Calculated properties

Q: What does hybrid DFT (HSE06) give for Fe3GeAl2 (P4/mmm, No. 123) (remark: doubtful: the cell isn't fully relaxed)?
A: The calculated band-gap energy is 0.00 eV.